Computed values

Task: estimate the r2SCAN on r2SCAN+rVV10 geometries result for a surface Y atom (bonded to 6 O, and to Cl of the adsorbate; 0.9 Å below the adsorbate-free surface's top heavy atom) beside reacted MoO2Cl2 (split into ClMoO2 (on O and Y) and Cl (on Y)) on hydroxylated bixbyite Y2O3(111), with 3.1 bridging OH per nm² (coverage 0.52 per nm²) (remark: other products may be lower).
Answer: Bader charge of Y (ground state) 2.23 e and Bader charge of Y (with the core hole, counting its charge) 2.54 e